Simulation summary

NiC2N2S2 [C2/m], neutral C interstitial, 42-atom cell by rVV10 → total magnetic moment per cell 10 μB, maximum atom-resolved spin moment 1.339 μB
MnCa₂O₃ [#164], Bi-on-Mn substitution, substituted fraction x = 1/4 by r²SCAN (remark: doubtful) → total magnetic moment per cell 14 μB
Cd₄Mg₃S₆Se [#8], Au-on-Cd substitution (site 1 of 4), substituted fraction x = 1/8 by GGA-PBEsol → total magnetic moment per cell 0.995 μB, maximum atom-resolved spin moment 0.189 μB
TeO3 [R-3c], Au substituting for Te, 25% Au by MS-B86bl → total magnetic moment per cell 1 μB, maximum atom-resolved spin moment 0.119 μB